RPBE predicts that NiAl (CsCl prototype), Σ5 (210)[001] symmetric tilt grain boundary, interstitial B (one solute atom per 0.73 nm²) (remark: not checked against measurements) has a most negative segregation energy from an interstitial site in bulk NiAl (negative if segregation is favoured) of -2.82 eV.